DFT results

With MS0, we obtain for orthorhombic Cu1 La1 Te2 [Pmma] an average volume per atom of 33.1 Å³ per atom.
With HSE03, we obtain for hexagonal Ca5 Pd1 [P-62m] an average volume per atom of 34.8 Å³ per atom.
Calculations on tetragonal Ag3 Cu1 [I4/mmm] (on the lattice of Pd3Cu) with DFT (PBEsol) yield a resistivity–mean free path product in the basal plane of 7.907 10⁻¹⁶ Ω m² and a product of resistivity and electron mean free path along the c direction of 7.490 10⁻¹⁶ Ω m².
With hybrid DFT (HSE06), we obtain for LaYSc2Au4Al4 [C2/m] (on the lattice of LaYSc2Au4Ga4) a DOS within ~0.4 eV of E_F of 0.372 states/eV per atom.